crystal	case	theory	remark	quadrupole coupling C_Q of ¹⁷O [MHz]	field-gradient asymmetry η
melt-quenched amorphous InGaZnO4 (quench rate 270 K/ps)	O atom (bonded to 4 In; 3.70 Å from the defect) at an O vacancy (charge +2; the missing O was bonded to 3 In and 1 Ga; nearest metals In at 2.0 Å, In at 2.2 Å, Ga at 2.8 Å, In at 2.8 Å and In at 3.5 Å)	r2SCAN meta-GGA	such values missed their lab check; a learned potential made the glass; the structure isn't a minimum in HSE06; includes a lasting rearrangement of the glass	-2.49	0.41